Calculated properties

| compound | symmetry | system | theory | remark | result |
|---|---|---|---|---|---|
| Al4CeNi | Cmcm | - | DFT-HSE06 | - | ΔHf -0.6 eV per atom |
| Ca2Mg3Y | P4/mmm | point defect Cd_Mg (14-fold site), 1/12 substitution | PET-OMAD-S (machine-learned potential) | - | energy of substitution -0.6 eV |
| LaCu2SnSb | P4/nmm | (110) surface, 4.4 Å film | DFT-HSE06 | doubtful | D(E) averaged from about 0.2 eV below to about 0.2 eV above EF 0.387 states/eV per atom |
| MoS6SnW | Cm | - | HISS+SOC | - | calculated band-gap energy 1.0 eV |